First-principles data

aqueous conversion of [Hf(C6H4O2)2(OH)(H2O)2]⁻ (pentagonal bipyramidal, singlet, ligand bound by 4 phenolic O) to [Hf(C6H4O2)2(OH)(H2O)]⁻ (octahedral, singlet, ligand bound by 4 phenolic O), balanced by liquid water; ligand, in any protonation state: catecholate; r2SCAN-D4/SMD//B3LYP-D4 with no outer waters (remark: not checked against measurements); standard free energy change ΔG° at 25 °C 1.0 kJ/mol